Simulation summary

* F⁻-induced Si–O bond scission in the SiO$_2$ model cluster SiF$_3$-OSiH$_3$ in water, 6 further explicit waters, etchant at 1 mol/L, associative path: r2SCAN-D4/SMD//B3LYP-D4 (remark: this method missed its lab check) Gibbs energy of activation at 25 °C taken as the largest increase from the reactants or any preceding minimum 30.1 kJ mol⁻¹, base-10 logarithm of the per-bond Eyring rate in s⁻¹ at 25 °C and an etchant concentration of 1 mol L⁻¹ 7.5
* the aqueous cleavage of the Ga-N bond of GaF2(H2O)-NHGa(OH)2(H2O) (a cluster model of GaN) by HCl, 3 further explicit waters, etchant at 1 mol/L, its parts already together, a path on which the metal first binds the new group: ωB97M-V/C-PCM//B3LYP-D4 (remark: this method missed its lab check; the metal has fewer neighbors than in many solids, so may react far more easily than its film; the metal may hold too few waters; ωB97M-V's barriers on metals are below measured ones; forms with a further bridge, which can be much lower, were left out) Gibbs energy of activation at 25 °C taken as the largest increase from the reactants or any preceding minimum 57.5 kJ mol⁻¹, per-bond log10 TST rate (rate in s⁻¹) for 1 M preassociated etchant at T = 25 °C 2.7
* Si-O bond scission in Si(OSiH$_3$)(CH$_3$)$_2$-OSiH$_3$ (low-k SiCOH cluster model) by aqueous HF$_2$⁻ in the presence of NH$_4$⁺, 3 further explicit waters, etchant at 1 mol/L, its parts already together, an alternative to the lowest path found, associative path: PBE0-D3(BJ)/SMD//B3LYP-D4 (remark: this method missed its lab check) Gibbs energy of activation at 25 °C taken as the largest increase from the reactants or any preceding minimum 88.9 kJ mol⁻¹
* Si(OH)$_3$-OSi(NH$_2$)$_3$ + OH⁻ reaction in water (Si–O cleavage, silicon oxynitride cluster model), 3 further explicit waters, etchant at 1 mol/L, associative path: ωB97M-V/SMD//B3LYP-D4 (remark: this method missed its lab check) Gibbs energy of activation at 25 °C taken as the largest increase from the reactants or any preceding minimum 56.2 kJ mol⁻¹, base-10 logarithm of the per-bond Eyring rate in s⁻¹ at 25 °C and an etchant concentration of 1 mol L⁻¹ 2.9, log k$_2$ (Eyring, per bond, k$_2$ in M⁻¹ s⁻¹, 25 °C, infinite dilution) 4.7
* the aqueous cleavage of the Si-O bond of SiF3-OSiH3 (a cluster model of SiO2) by water, 1 further explicit water, in pure water, associative path: PBE0-D3(BJ)/SMD//B3LYP-D4 (remark: this method missed its lab check) Gibbs energy of activation at 25 °C taken as the largest increase from the reactants or any preceding minimum 52.2 kJ mol⁻¹, base-10 logarithm of the per-bond Eyring rate (s⁻¹) in neat water at 25 °C 3.6
* aqueous-phase F⁻ + SiF$_3$-SiF$_3$ step cleaving the Si-Si bond (cluster representation of silicon), 3 further explicit waters, etchant at 1 mol/L, associative path: r2SCAN-D4/SMD//B3LYP-D4 (remark: this method missed its lab check) Gibbs energy of activation at 25 °C taken as the largest increase from the reactants or any preceding minimum 53.8 kJ mol⁻¹, base-10 logarithm of the per-bond Eyring rate in s⁻¹ at 25 °C and an etchant concentration of 1 mol L⁻¹ 3.4
* Sc–O bond cleavage by F⁻ in the scandium silicate cluster model Sc(OH)$_2$(H$_2$O)-OSi(OH)$_3$ in aqueous solution, 3 further explicit waters, etchant at 1 mol/L, an alternative to the lowest path found, a path on which the metal first binds the new group: r2SCAN-D4/SMD//B3LYP-D4 (remark: this method missed its lab check; the metal has fewer neighbors than in many solids, so may react far more easily than its film; the metal may hold too few waters; ωB97M-V's barriers on metals are below measured ones; forms with a further bridge, which can be much lower, were left out) Gibbs energy of activation at 25 °C taken as the largest increase from the reactants or any preceding minimum 42.4 kJ mol⁻¹
* Si–Si bond cleavage in the silicon cluster model SiF$_3$-SiF$_3$ by HF$_2$⁻ in aqueous solution, 3 further explicit waters, etchant at 1 mol/L, associative path: r2SCAN-D4/SMD//B3LYP-D4 (remark: this method missed its lab check) Gibbs energy of activation at 25 °C taken as the largest increase from the reactants or any preceding minimum 50.2 kJ mol⁻¹, base-10 logarithm of the per-bond Eyring rate in s⁻¹ at 25 °C and an etchant concentration of 1 mol L⁻¹ 4.0
* aqueous Si-Br hydrolysis on post-halogen-etch Si (Si(SiH$_3$)$_3$-Br cluster) with H$_3$O⁺ as the acid, no further explicit waters, etchant at 1 mol/L, direct path with no adduct: r2SCAN-D4/SMD//B3LYP-D4 (remark: this method missed its lab check; with so few waters the barrier may be far off) Gibbs energy of activation at 25 °C taken as the largest increase from the reactants or any preceding minimum 195.5 kJ mol⁻¹, base-10 logarithm of the per-bond Eyring rate in s⁻¹ at 25 °C and an etchant concentration of 1 mol L⁻¹ -21.5
* Si-Si bond-breaking attack of OH⁻(aq) on the SiF$_3$-SiH$_2$F cluster model of silicon, 3 further explicit waters, etchant at 1 mol/L, associative path: LC-ωPBE-D3(BJ)/SMD//B3LYP-D4 (remark: this method missed its lab check) Gibbs energy of activation at 25 °C taken as the largest increase from the reactants or any preceding minimum 95.7 kJ mol⁻¹, base-10 logarithm of the per-bond Eyring rate in s⁻¹ at 25 °C and an etchant concentration of 1 mol L⁻¹ -4.0
* oxidation of Si(OH)$_3$-H at its Si-H bond by HCl-containing aqueous H$_2$O$_2$, 3 further explicit waters, etchant at 1 mol/L, its parts already together, multistep oxidation: ωB97M-V/C-PCM//B3LYP-D4 (remark: this method missed its lab check) Gibbs energy of activation at 25 °C taken as the largest increase from the reactants or any preceding minimum 105.4 kJ mol⁻¹, per-bond log10 TST rate (rate in s⁻¹) for 1 M preassociated etchant at T = 25 °C -5.7
* F⁻-induced Zr–O bond scission in the ZrO$_2$ model cluster Zr(OH)$_3$-OZr(OH)$_3$ in water, 1 further explicit water, etchant at 1 mol/L, a path on which the metal first binds the new group: ωB97M-V/SMD//B3LYP-D4 (remark: this method missed its lab check; the metal has fewer neighbors than in many solids, so may react far more easily than its film; the metal may hold too few waters; with so few waters the barrier may be far off; ωB97M-V's barriers on metals are below measured ones; forms with a further bridge, which can be much lower, were left out) Gibbs energy of activation at 25 °C taken as the largest increase from the reactants or any preceding minimum 61.3 kJ mol⁻¹, base-10 logarithm of the per-bond Eyring rate in s⁻¹ at 25 °C and an etchant concentration of 1 mol L⁻¹ 2.0
* low-k OSG Si-C scission by 2 HF (aqueous, cluster model Si(OSiH$_3$)(OH)$_2$-CH$_3$), 3 further explicit waters, etchant at 1 mol/L, its parts already together, an alternative to the lowest path found, associative path: ωB97M-V/C-PCM//B3LYP-D4 (remark: this method missed its lab check) Gibbs energy of activation at 25 °C taken as the largest increase from the reactants or any preceding minimum 180.2 kJ mol⁻¹
* the aqueous cleavage of the Si-O bond of Si(CH=CH2)(CH3)2-OSiH3 (a cluster model of a silylated oxide or low-k film) by HF2⁻, 3 further explicit waters, etchant at 1 mol/L, associative path: LC-ωPBE-D3(BJ)/SMD//B3LYP-D4 (remark: this method missed its lab check) Gibbs energy of activation at 25 °C taken as the largest increase from the reactants or any preceding minimum 82.9 kJ mol⁻¹, base-10 logarithm of the per-bond Eyring rate in s⁻¹ at 25 °C and an etchant concentration of 1 mol L⁻¹ -1.7
* aq. ClO⁻ oxidation of SiH$_2$F-SiH$_3$ (Si-Si bond, Si cluster model), 3 further explicit waters, etchant at 1 mol/L, multistep oxidation: LC-ωPBE-D3(BJ)/SMD//B3LYP-D4 (remark: this method missed its lab check; rough, as its top isn't a saddle; only the oxidant's O transfer was searched, and its Cl transfer may be much faster) Gibbs energy of activation at 25 °C taken as the largest increase from the reactants or any preceding minimum 51.2 kJ mol⁻¹, base-10 logarithm of the per-bond Eyring rate in s⁻¹ at 25 °C and an etchant concentration of 1 mol L⁻¹ 3.8
* the aqueous cleavage of the Si-C bond of Si(OH)3-CH2F (a cluster model of a low-k film, as made or after a plasma) by F⁻, 3 further explicit waters, etchant at 1 mol/L, associative path: ωB97M-V/C-PCM//B3LYP-D4 (remark: this method missed its lab check) Gibbs energy of activation at 25 °C taken as the largest increase from the reactants or any preceding minimum 118.9 kJ mol⁻¹, base-10 logarithm of the per-bond Eyring rate in s⁻¹ at 25 °C and an etchant concentration of 1 mol L⁻¹ -8.0
* splitting of the silicon–nitrogen bond of Si(NH$_2$)$_2$-NH in the Si(NH$_2$)$_2$NH(SiH$_2$NH)$_3$ ring, a molecular model of silicon nitride, through H$_3$O⁺-mediated acid hydrolysis in water, 3 further explicit waters, etchant at 1 mol/L, an alternative to the lowest path found, associative path: ωB97M-V/SMD//B3LYP-D4 (remark: this method missed its lab check; ωB97M-V's Si-N barriers are far below those from measured etch rates) Gibbs energy of activation at 25 °C taken as the largest increase from the reactants or any preceding minimum 70.3 kJ mol⁻¹
* aqueous reaction SnF$_3$-OSi(OH)$_3$ + H$_3$PO$_4$ (Sn–O cleavage, Sn silicate cluster model), 3 further explicit waters, etchant at 1 mol/L, a path on which the metal first binds the new group: ωB97M-V/SMD//B3LYP-D4 (remark: this method missed its lab check; the metal has fewer neighbors than in many solids, so may react far more easily than its film; the metal may hold too few waters; ωB97M-V's barriers on metals are below measured ones; forms with a further bridge, which can be much lower, were left out) Gibbs energy of activation at 25 °C taken as the largest increase from the reactants or any preceding minimum 58.2 kJ mol⁻¹, base-10 logarithm of the per-bond Eyring rate in s⁻¹ at 25 °C and an etchant concentration of 1 mol L⁻¹ 2.6
* HF-assisted peracetic acid oxidation of the Si–H bond in Si(SiH$_3$)$_2$F-H in water (Si cluster model), 3 further explicit waters, etchant at 1 mol/L, its parts already together, multistep oxidation: ωB97M-V/C-PCM//B3LYP-D4 (remark: this method missed its lab check) Gibbs energy of activation at 25 °C taken as the largest increase from the reactants or any preceding minimum 107.9 kJ mol⁻¹, per-bond log10 TST rate (rate in s⁻¹) for 1 M preassociated etchant at T = 25 °C -6.1
* Si–N bond-breaking reaction between HF$_2$⁻ and a cluster mimicking silicon nitride (SiF$_3$-NHSi(NH$_2$)$_3$) under aqueous conditions, 3 further explicit waters, etchant at 1 mol/L, an alternative to the lowest path found, associative path: r2SCAN-D4/SMD//B3LYP-D4 (remark: this method missed its lab check; ωB97M-V's Si-N barriers are far below those from measured etch rates) Gibbs energy of activation at 25 °C taken as the largest increase from the reactants or any preceding minimum 48.0 kJ mol⁻¹
* water attack on cluster-modeled SiCN (SiF$_3$-N(CH$_3$)$_2$) with Si-N bond rupture in aqueous solution, 3 further explicit waters, in pure water, associative path: r2SCAN-D4/SMD//B3LYP-D4 (remark: this method missed its lab check; ωB97M-V's Si-N barriers are far below those from measured etch rates) Gibbs energy of activation at 25 °C taken as the largest increase from the reactants or any preceding minimum 39.5 kJ mol⁻¹, base-10 logarithm of the per-bond Eyring rate (s⁻¹) in neat water at 25 °C 5.9
* Ge–O scission by HF$_2$⁻(aq) in the Ge(OH)$_3$-OSiH$_3$ cluster representing the oxide of SiGe, 4 further explicit waters, etchant at 1 mol/L, associative path: LC-ωPBE-D3(BJ)/SMD//B3LYP-D4 (remark: this method missed its lab check) Gibbs energy of activation at 25 °C taken as the largest increase from the reactants or any preceding minimum 43.0 kJ mol⁻¹, base-10 logarithm of the per-bond Eyring rate in s⁻¹ at 25 °C and an etchant concentration of 1 mol L⁻¹ 5.3
* Ge-Ge bond oxidation by HO$_2$⁻ in water (Ge cluster model GeH$_2$(GeH$_3$)-GeH$_3$), 1 further explicit water, etchant at 1 mol/L, one-step oxidation: r2SCAN-D4/SMD//B3LYP-D4 (remark: this method missed its lab check; with so few waters the barrier may be far off; ωB97M-V's barriers for Ge and SiGe are far above those from measured etch rates) Gibbs energy of activation at 25 °C taken as the largest increase from the reactants or any preceding minimum 70.7 kJ mol⁻¹, base-10 logarithm of the per-bond Eyring rate in s⁻¹ at 25 °C and an etchant concentration of 1 mol L⁻¹ 0.4
* Si-O bond scission in Si(OSiH$_3$)$_2$(CH$_3$)-OSiH$_3$ (low-k SiCOH cluster model) by aqueous HF$_2$⁻ in the presence of NH$_4$⁺, 3 further explicit waters, etchant at 1 mol/L, its parts already together, an alternative to the lowest path found, associative path: ωB97M-V/C-PCM//B3LYP-D4 (remark: this method missed its lab check) Gibbs energy of activation at 25 °C taken as the largest increase from the reactants or any preceding minimum 72.2 kJ mol⁻¹